HfZr3Pd2 (space group P4mm), at 4 GPa; SevenNet-0 (machine-learned potential); atomic volume 20 Å³/atom
TlGaSSe (space group C2/m), ε_[100] = +1.5%, uniaxial; DD-r2SCANH; calculated smallest valence-to-conduction band gap at the same k-point 1.419 eV